Simulation summary

| compound | system | theory | remark | harmonic wavenumber [cm-1] |
|---|---|---|---|---|
| amorphous SiO2 with 4.1 OH per nm² | band of the bend of OH bonded to Si (one mode per cell) at the reacting site before the step O-H* + (O)2MoCl3* → (O)3MoCl2* + HCl (earlier: MoCl5 binds at O-H and loses Cl as HCl, then the grafted group loses Cl as HCl to another O-H), 1.5 nm² cell | r2SCAN+rVV10 | such values missed their lab check in r2SCAN+rVV10; one small patch, and a learned potential made the glass; noisy force constants | 1038 |